First-principles data

With HSE, we obtain for TaLa3S7 (space group Cmcm) a maximum first-shell S–neighbour separation r_max of 2.889 angstrom.
Calculations on C8H5ClN4 (space group P-1) with r2SCAN+D3(BJ) yield a maximum first-shell C–neighbour separation r_max of 1.472 angstrom.
Calculations on Sn3Cu8 (space group C2/m) (using the Ag8Sn3 cell parameters) with r²SCAN yield a DOS near E_F (about ±0.4 eV) of 0.302 states/eV per atom.
Calculations on Pd2Se3 (space group R-3m) with r2SCAN-L (remark: doubtful: it includes the strain energy of another functional's geometry) yield a heat of formation of -0.3 eV atom⁻¹.